{"compound": "InGaZnO4 in the amorphous state", "system": "In atom (bonded to 6 O; to 5 O without the defect; 3.95 Å from the defect) at an O vacancy (charge +2; the missing O was bonded to 1 In, 1 Ga and 1 Zn; nearest metals Ga at 2.1 Å, Zn at 2.1 Å, In at 2.5 Å, Ga at 3.0 Å and Zn at 3.4 Å)", "method": "r²SCAN", "remark": "such values missed their lab check, which had only other elements; a learned potential made the glass", "nuclear quadrupole interaction constant C_Q(¹¹⁵In) [MHz]": -219, "EFG tensor asymmetry": 0.54}
{"compound": "NH3-aided aqueous reaction of water with the SiO2 model cluster SiF3-OSi(OH)3 that breaks the Si–O bond", "system": "explicit solvation by 3 further H2O, 1 mol dm⁻³ etchant, by an associative mechanism", "method": "PBE0-D3(BJ)/SMD//B3LYP-D4", "remark": "this method missed its lab check", "Gibbs energy ΔG at 25 °C of the third intermediate (an adduct) referenced to infinitely separated reactants [kJ/mol]": -17.4, "ΔG(isolated reactants → TS4 with 3 H transfers) at 25 °C [kJ/mol]": 14.4, "ΔG(INT4) vs. separated reactants (adduct, 25 °C) [kJ/mol]": 8.1, "ΔG(TS5, Si-O breaking) at 25 °C relative to separated reactants [kJ/mol]": 13.4, "ΔG of the product complex vs. separated reactants (25 °C) [kJ/mol]": -43.5}
{"compound": "MoO2Cl2* + H* -> MoO2Cl* + HCl* on Mo (111)", "method": "harmonic transition-state theory on optB88-vdW//rev-vdW-DF2", "remark": "the same calculation in rev-vdW-DF2 missed its lab check on barriers; probably too high; only an estimate, as no saddle converged; a reactant or product has no intact minimum", "log10 of the site-normalized forward rate constant in s⁻¹ at unit coverages, 200 °C": -13.0, "log10 of the site-normalized forward rate constant in s⁻¹ at unit coverages, 300 °C": -8.0, "log10 of the site-normalized forward rate constant in s⁻¹ at unit coverages, 400 °C": -4.5}
{"compound": "solid Ti2(C3H9NSi)2(C5H4Me)2Cl2 (C3H9NSi has SMILES C[Si](C)(C)[N-2])", "system": "molecular crystal, space group P-421c, 4 formula units per primitive cell", "method": "rev-vdW-DF2", "shortest Cl···H contact between neighbouring molecules [angstrom]": 2.84}
{"compound": "Br substituting for one Si atom at a depth of 3.3 Å in Ni/Si-terminated NiSi(010)", "system": "shortest axis b, longest axis c", "method": "RPBE on rescaled rev-vdW-DF2 geometries", "remark": "the same calculation in rev-vdW-DF2 missed its lab check on pure metals", "Br-for-Si substitutional energy with μ(Br) = E(HBr, gas) − ½E(H2, gas) and μ(Si) = E(solid Si) per atom [eV]": 3.69, "E_segr from a like site at 5.0 Å depth to this site (negative if exothermic) [eV]": -0.05}
{"compound": "BAs", "space_group": "F-43m, no. 216", "system": "(110) APB, 30 Å between successive planar defects, 2% biaxial in-plane compression, following lateral sliding out of the ideal configuration", "method": "HSE06 on r²SCAN geometries", "remark": "not checked against measurements", "calculated narrowing of the energy gap E_g [eV]": 0.092, "valence band maximum relative to that of the perfect crystal [eV]": 0.039, "conduction band offset relative to the perfect crystal (positive upward) [eV]": -0.053, "calculated band gap of the perfect crystal [eV]": 1.535}
{"compound": "La10Si8O3", "space_group": "P6/mmm", "system": "r2SCAN structure", "method": "r²SCAN + Boltzmann transport with a constant relaxation time", "remark": "this method missed its lab check on Hall coefficients for a constant mean free path", "ordinary R_H (B ∥ a, B → 0, 295 K) [×10⁻¹⁰ m³/C]": -0.248, "low-field ordinary Hall coefficient R_H at 295 K for B ∥ c [×10⁻¹⁰ m³/C]": -7.37, "ordinary ⟨R_H⟩ (295 K, B → 0, orientation average) [×10⁻¹⁰ m³/C]": -2.62}
{"compound": "the reaction cyclo[C(C(CH2)2)CH(O)CHC(CH)CHCH]* → cyclo[C(C(CH2)2)CH(O)CHC(C)CHCH]* + H* on Ru(0001)", "method": "r²SCAN+rVV10//rev-vdW-DF2", "remark": "the same calculation in rev-vdW-DF2 missed its lab check", "intrinsic activation energy of the surface step, from the adsorbed reactant [eV]": 0.33}